{"formula": "Ga₂InY₃La₃Ge₃", "sg": "C2", "xc": "SCAN+rVV10", "remark": "doubtful: it includes the strain energy of another functional's geometry", "ΔHf [eV/atom]": -0.8}
{"formula": "PdMo₂Ti₃", "sg": "P4/mmm", "xc": "revTPSS", "remark": "doubtful: it includes the strain energy of another functional's geometry", "ΔHf [eV/atom]": -0.3}
{"formula": "SnGe₅Si₂", "sg": "Amm2", "xc": "HSE", "ΔHf [eV/atom]": 0.1}
{"formula": "AlFrO₂", "sg": "Fd3̄m", "xc": "GGA-PBEsol", "ΔHf [eV/atom]": -2.5}
{"formula": "MgHg4Se5", "sg": "I-4", "xc": "LDA", "remark": "doubtful: it includes the strain energy of another functional's geometry", "ΔHf [eV/atom]": -0.4}
{"formula": "BiInS3", "sg": "P21/m", "xc": "MACE-MPA-0 (machine-learned potential)", "ΔHf [eV/atom]": -0.5}
{"formula": "PbCdSSe", "sg": "P6̄m2", "xc": "LDA", "ΔHf [eV/atom]": -0.5}
{"formula": "Ga₃AlLa₄", "sg": "Cm", "xc": "MACE-MPA-0 (machine-learned potential)", "ΔHf [eV/atom]": -0.5}
{"formula": "SrNa₄P₂", "sg": "R3̄m", "xc": "r²SCAN+SOC", "ΔHf [eV/atom]": -0.7}
{"formula": "ZnAgPdPt", "sg": "Pmmm", "xc": "PET-OMAD-S (machine-learned potential)", "ΔHf [eV/atom]": -0.3}
{"formula": "YLaO₃", "sg": "P2/m", "xc": "r²SCAN", "ΔHf [eV/atom]": -3.7}
{"formula": "TiHf₃CN₃", "sg": "P3m1", "xc": "PET-OMat-S (machine-learned potential)", "ΔHf [eV/atom]": -1.5}
{"formula": "Ca₅P₈", "sg": "C2/m", "xc": "optPBE-vdW", "ΔHf [eV/atom]": -1.0}
{"formula": "VZrC₂", "sg": "P6₃/mmc", "xc": "rSCAN", "remark": "doubtful: it includes the strain energy of another functional's geometry", "ΔHf [eV/atom]": -0.7}
{"formula": "Mo3Rh2Cu3", "sg": "Amm2", "xc": "r²SCAN", "remark": "doubtful: it includes the strain energy of another functional's geometry", "ΔHf [eV/atom]": 0.2}
{"formula": "ZnLaAsN", "sg": "R3m", "xc": "SOGGA", "ΔHf [eV/atom]": -0.7}
{"formula": "W₃Ti₂V", "sg": "P4/mmm", "xc": "HSE", "ΔHf [eV/atom]": 0.1}
{"formula": "Mg₂CuAs₂O₈", "sg": "P1̄", "xc": "r²SCAN", "ΔHf [eV/atom]": -1.9}
{"formula": "SnNiFe₂", "sg": "F4̄3m", "xc": "r²SCAN-L", "ΔHf [eV/atom]": 0.0}
{"formula": "AlW₂NbN₄", "sg": "P3m1", "xc": "GGA-PBEsol", "ΔHf [eV/atom]": -0.6}
{"formula": "MgBa₂S₂BrCl", "sg": "I4mm", "xc": "r²SCAN", "ΔHf [eV/atom]": -2.3}
{"formula": "Al₂Se₃", "sg": "R3̄m", "xc": "r²SCAN+D3(BJ)", "ΔHf [eV/atom]": -0.9, "measured": "Al2Se3 (phase not stated): formation enthalpy = -540 kJ/mol (298 K)"}
{"formula": "GeSiC₃", "sg": "R3̄m", "xc": "LDA", "remark": "doubtful: it includes the strain energy of another functional's geometry", "ΔHf [eV/atom]": 0.5}
{"formula": "Ti₃S₂Se₄", "sg": "P3m1", "xc": "rVV10", "ΔHf [eV/atom]": -1.2}
{"formula": "ZnPt₄Ge₂", "sg": "P4/mmm", "xc": "HSE", "remark": "doubtful: it includes the strain energy of another functional's geometry", "ΔHf [eV/atom]": -0.5}
{"formula": "BiSnIn₂Au", "sg": "P3m1", "xc": "MS2", "remark": "doubtful: it includes the strain energy of another functional's geometry", "ΔHf [eV/atom]": -0.1}
{"formula": "AlGaIn₄As₆", "sg": "P3m1", "xc": "PET-OMAD-S+D3(BJ) (machine-learned potential)", "ΔHf [eV/atom]": -0.2}
{"formula": "Ga₄PAs₂Sb", "sg": "R3m", "xc": "r²SCAN-L", "remark": "doubtful: it includes the strain energy of another functional's geometry", "ΔHf [eV/atom]": -0.3}
{"formula": "WNbSe₃Te", "sg": "P3m1", "xc": "r²SCAN+D3(BJ)-ATM", "ΔHf [eV/atom]": -0.6}
{"formula": "PbOsNbLi", "sg": "F4̄3m", "xc": "MS2", "ΔHf [eV/atom]": 0.0}
{"formula": "AuYO₂", "sg": "R3̄m", "xc": "LDA", "ΔHf [eV/atom]": -2.5}
{"formula": "GaGe₅", "sg": "P6̄m2", "xc": "SevenNet-l3i5 (machine-learned potential)", "ΔHf [eV/atom]": 0.3}